DFT results

compound & symmetry & theory & net magnetic moment [μB/atom] \\
\hline
MoNbBa2O6 & Fm-3m & r²SCAN+U & 0.0 \\